Calculated properties

Q: What does DFT-PBEsol give for PbAlS2F (#123) (shear strain of +6.75% between the [001] and [100] directions)?
A: The mean distance to the nearest neighbour is 2.297 Å, the shortest distance from Al to its first shell of neighbours is 1.877 Å and the longest distance from Al to its first shell of neighbours is 1.877 Å.